DFT results

a-InGaZnO4 (cooled at 3 K/ps) with interstitial O (at a site where it rests at charge 0 as a peroxide ion, with O bonded to Ga at 1.89 Å, In at 2.19 Å, and O bonded to Zn at 1.96 Å, In at 2.25 Å, Ga at 2.33 Å) was studied in HISS (remark: a learned potential made the glass; not checked against measurements, and a related check on crystals missed; one site in one model), where its transition level below conduction band (0/-2) equals 1.62 eV and its transition level above valence band (0/-2) equals 1.94 eV.